compound & symmetry & functional & result \\
\hline
Cs3Rb3BaI8 & R-3m & r2SCAN+rVV10 & electrons per atom (filled shells, I 5p) 5.8; band centre from the valence band top (filled shells, I 5p) -0.43 eV \\
TiNiP$_{2}$ & Pnma & r2SCAN & shear modulus 95.0 GPa; Young's modulus 237 GPa; Poisson ratio 0.24; density 5.29 g/cm³; hydrostatic bulk modulus 153 GPa; universal anisotropy index 0.24 \\
MgO & P3m1 & r2SCAN & mean electron mass 0.37 electron masses \\
KBe2P3O10 & C2/c & r2SCAN & distance to the next valence band 0.00 eV \\